Simulation summary

r²SCAN gives the (0001) surface of AcAt3 (P63/m) (12.3 Å film) an electron affinity (EA) of 3.0 eV.

HSE06 predicts that tetragonal Zn$_{2}$CdMgS$_{4}$ (No. 121) has a calculated band gap of 3.2 eV.

r2SCAN+SOC gives the (100) surface of CuIn (I4/m) (9.4 Å film) a work function φ of 4.2 eV.

HSE06 gives Ti8Al2C3N3 (P-3m1) a D(E) averaged from about 0.4 eV below to about 0.4 eV above E$_{F}$ of 0.246 states/eV per atom, a G$_{H}$ of 157.5 GPa, an E$_{VRH}$ of 375.2 GPa, an elastic modulus C$_{11}$ of 424.8 GPa, an elastic modulus C$_{12}$ of 85.33 GPa and an elastic modulus C$_{13}$ of 110.1 GPa.